First-principles data

We ran DFT (PBEsol) on CoO(10-10) (P63mc) (7.0 Å thick layer) (remark: not the ground state) and found that its work function is 5.5 eV. When CoO (Fm-3m) is measured, the work function is 4.6 eV (photoemission spectroscopy).

When BaPtGa3(100) (I4mm) (6.7 Å thick layer) is calculated with hybrid DFT (HSE06), the work function is 3.5 eV.

We ran r²SCAN+SOC on the (110) surface of Hf2Zr2TiN5 (I4mm) (9.0 Å film) and found that its work function is 2.0 eV.

We ran HISS on ordered Mg0.5Zn0.5Sc(110) (P4/mmm) (9.4 Å thick layer) and found that its work function is 3.7 eV.